Calculated properties

Compound, Symmetry, Case, Functional, Remark, Result
D03 Fe3Ge, -, "In-on-Fe substitution (InFe) (next to 4 Fe and 4 Ge), 4.17% In", PBEsol, -, cell parameter a 5.703 Å; average distance from the dopant site to its 8 nearest neighbors 2.615 Å; volume change per atom 3.852 %
Ga3InAs2Sb2, "C2, #5", "Al-on-Ga substitution (AlGa) (site 2 of 2), 1 in 12", r2SCAN, -, cell parameter a 13.34 Å; cell length b 6.019 Å; cell length c 6.023 Å; average distance from the dopant site to its 4 nearest neighbors 2.576 Å; volume change per atom 0.060 %
Pb4Sn3Se2Te5, Cm, -, r2SCAN, doubtful: the cell may not be fully relaxed, cell parameter a 7.789 Å; cell length c 25.85 Å
NiRh3, "Pmmm, #47", -, r2SCAN, -, cell parameter a 2.668 Å; cell length b 3.694 Å; cell length c 5.272 Å